Simulation summary

Co2Ni3Al3 [P4/mmm, no. 123] by PET-OMat-S (machine-learned potential) (remark: without LO-TO splitting) => highest optical phonon frequency at Γ 329 cm-1
Rb2CdSnTe4 [I-42m, no. 121] by PET-OMAD-S+D3(BJ) (machine-learned potential) (remark: without LO-TO splitting) => highest optical phonon frequency at Γ 192 cm-1
XeF4 [I4/m, no. 87], at 4 GPa by PBEsol+D3(BJ) (remark: without LO-TO splitting) => highest optical phonon frequency at Γ 531 cm-1
C6H16ClIN2Zn [C2/c, no. 15], at 1 GPa by r²SCAN+D3(BJ) (remark: without LO-TO splitting) => highest optical phonon frequency at Γ 3167 cm-1
Sn2ZrS6, sheet by DFT (PBEsol) (remark: without LO-TO splitting) => highest optical phonon frequency at Γ 349 cm-1
Mg2PbH6 [P-31m] by DFT (PBEsol) (remark: without LO-TO splitting) => highest optical phonon frequency at Γ 1211 cm-1
LaAuAg [I4mm, no. 107] by MACE-MPA-0 (machine-learned potential) (remark: without LO-TO splitting) => highest optical phonon frequency at Γ 122 cm-1
Cd4HgO5 [C2/m] by SevenNet-0 (machine-learned potential) (remark: without LO-TO splitting) => highest optical phonon frequency at Γ 367 cm-1